## calcium tin chloride CaSn5Cl12 [C2/m], 119Sn nuclear gamma resonance (NGR) spectrum
r2SCAN+rVV10 results
mean isomer shift δ with respect to CaSnO3 or SnO2: 4.41 mm/s

## silver selenide AgSe3 [I4/mmm]
r2SCAN meta-GGA results
average volume per atom: 21.6 Å^3/atom

## ScPdTeO6 [P42nm]
r2SCAN meta-GGA results
logarithmic derivative of the magnetic moment with respect to volume: -0.25
modulus of hydrostatic compression: 172 GPa

## intermetallic CaMg9Ag3 [C2/m]
r2SCAN meta-GGA results
imaginary dielectric function ε_2 (interband only) at 3 eV: 5.8
imaginary dielectric function ε_2 (interband only) at 5 eV: 1.8

## La3NiSn3Ge2 [P-62m]
r2SCAN meta-GGA results
reflection dip wavelength λ_dip: 520 nm
reflectance at the dip minimum: 52 %

## GaPO4 [I-4]
r2SCAN meta-GGA results
avg. Bader charge (Ga): 2.07 e
avg. Bader charge (P): 3.91 e
avg. Bader charge (O): -1.49 e

## ZrRb2SeS2 [Cmcm]
r2SCAN+rVV10 results
Pugh ratio (K/G): 2.18
longitudinal speed of sound: 3.43 km s⁻¹
shear wave velocity: 1.83 km s⁻¹
average speed of sound: 2.04 km s⁻¹
Θ_D: 193 K
amorphous limit of the lattice thermal conductivity: 0.40 W/m·K

## Ba2AgCo3F12 [C2/m]
r2SCAN+U results
elastic modulus c46: 4.8 GPa